Calculated properties

Hf2 Mo1 S5 Se5 Ti2 [Cm] by r²SCAN (remark: doubtful: it includes the strain energy of another functional's geometry) => mixing energy relative to Hf3Ti2S5Se5 and Mo3Ti2S5Se5 in the Cm structure 27.32 meV atom⁻¹
rubidium lanthanum chloride Rb3LaCl6 [C2/m], (010)-oriented surface, 12.0 Å thin film by GGA-PBEsol => specific surface energy 0.1 J m⁻²
Ni2AgCuAl6 intermetallic [P3m1] by GGA-PBEsol => elastic constant C33 262.9 GPa, elastic constant C44 79.03 GPa, ν (Hill average) 0.246, polycrystalline longitudinal elastic wave velocity v_l 6.642 km s⁻¹, transverse wave speed c_T in a polycrystalline solid 3.854 km s⁻¹, Debye temperature (elastic) 520.3 K
LuAl3C3 [P63/mmc], neutral Lu vacancy, 56-atom cell, from the pure elements by SCAN+rVV10 (remark: doubtful: it includes the strain energy of another functional's geometry) => E_f 6.7 eV
cesium sodium magnesium antimonide CsNaMg2Sb2 [P4mm], Bi_Sb (site 2 of 2), sublattice concentration 1/8 by HSE (remark: doubtful: it includes the strain energy of another functional's geometry) => substitution energy 0.4 eV
VTe3 [P21/m] by HSE06+D3(BJ) => total magnetic moment per atom 0.2 μB/atom
FeCo4Sb4 [I4/m] by SOGGA => total magnetic moment per atom 0.4 μB/atom
calcium lanthanum tantalum oxide Ca2LaTaO6 [C2/m], (010)-oriented surface, 5.9 Å thin film by HISS => calculated E_gap 4.5 eV
Rh2ZnSn4 [R-3m], (10-11) surface, 3.7 Å film by r²SCAN => average nearest-neighbour interatomic distance 2.621 angstrom, distance between the top and bottom atomic planes of the slab 1.810 angstrom, minimum atomic pair distance r_min 2.605 angstrom
Hf2Zr3N4 [P-3m1] by r²SCAN+SOC (remark: doubtful: it includes the strain energy of another functional's geometry) => formation energy from the elements -1.7 eV per atom
Mg2 S1 Se4 Zn3 (100) surface [Imm2], 8.0 Å thin film by HISS => electron affinity χ 3.2 eV
potassium copper niobium selenide KCu2NbSe4 [Pm], Te_Se (next to 1 Cu and 1 Nb), sublattice concentration 1/16 by r²SCAN+D3(BJ) => substitution energy 0.7 eV